Computed values

Within r2SCAN meta-GGA, neutral antisite Cu on the Ge sublattice in TiCuGe (space group P6$_3$mc, hexagonal) (36-atom simulation cell) is found to have an electronic DOS in a window of about ±0.4 eV centered on the Fermi energy of 0.467 states/eV per atom.